DFT results

[HSE] Ta4W, (100) film, about 7 Å thick ({210} on the underlying cubic axes): WF = 4.08 eV